Computed values

- second intermediate in the aqueous cleavage of the Ge-O bond of Ge(OH)3-OSiH3 (a cluster model of SiGe's oxide) by acid hydrolysis with H3O⁺, 6 further explicit waters, etchant at 1 mol/L, associative path; at this point: adduct: B3LYP-D4/C-PCM Ge-O distance (bond to the leaving group) 2.004 Å
- intermediate in the aqueous cleavage of the Ge-O bond of Ge(GeH3)3-OGeH3 (a cluster model of germanium's native oxide) by HF with H3O⁺, 3 further explicit waters, etchant at 1 mol/L, its parts already together, associative path; at this point: adduct: B3LYP-D4/C-PCM Ge-O distance (bond to the leaving group) 2.413 Å, Ge-F distance (new bond) 1.991 Å, angle between the new bond and the bond to the leaving group 179 degrees
- second transition state in the aqueous cleavage of the Ge-O bond of Ge(GeH3)2(OH)-OGeH3 (a cluster model of germanium's native oxide) by OH⁻, 3 further explicit waters, etchant at 1 mol/L, associative path; at this point: Ge-O breaks: B3LYP-D4/C-PCM Ge-O distance (bond to the leaving group) 2.879 Å, magnitude of the imaginary frequency 64 cm-1
- transition state in the aqueous cleavage of the Ge-O bond of Ge(OH)3-OSiH3 (a cluster model of SiGe's oxide) by water, no further explicit waters, etchant at 1 mol/L, direct path with no adduct; at this point: Ge-O forms, Ge-O breaks and H transfer: B3LYP-D4/C-PCM Ge-O distance (bond to the leaving group) 2.079 Å, magnitude of the imaginary frequency 1216 cm-1, Ge-O distance (forming bond) 1.915 Å, angle between the forming bond and the bond to the leaving group 69 degrees
- the intermediate in the aqueous cleavage of the Ge-O bond of Ge(GeH3)(OH)2-OGeH3 (a cluster model of germanium's native oxide) by OH⁻, 3 further explicit waters, etchant at 1 mol/L, associative path; at this point: adduct: B3LYP-D4/C-PCM Ge-O distance (bond to the leaving group) 1.975 Å
- gas-phase reaction GeH4 + CH3CH2OH → GeH3OCH2CH3 + H2: ωB97X-D3(BJ) Ge-O distance (new bond in the first product) 1.78 Å, Ge-O Mayer bond order (new bond in the first product) 0.99, Hirshfeld charge on the Ge in the first product 0.37 e, H-H distance (new bond in the second product) 0.76 Å, H-H Mayer bond order (new bond in the second product) 1.00
- first transition state for Ge-O bond cleavage by F⁻ in the GeO2 cluster model Ge(OH)3-OGe(OH)3 in water, 2 further explicit waters, etchant at 1 mol/L, associative path; at this point: Ge-F forms: B3LYP-D4/C-PCM Ge-O distance (bond to the leaving group) 1.784 Å, magnitude of the imaginary frequency 134 cm-1, Ge-F distance (forming bond) 2.391 Å, angle between the forming bond and the bond to the leaving group 84 degrees